{"formula": "WAl5", "sg": "R32, no. 155", "case": "+1.2% uniaxial strain along [1-100]", "xc": "EAM (force field)", "remark": "doubtful: it relaxed to a cell whose proportions differ from the given one's by over 8%", "volume [Å³/atom]": 17.1}
{"formula": "L10 AuPd", "sg": "P4/mmm, no. 123", "xc": "r2SCAN meta-GGA", "volume [Å³/atom]": 16.3}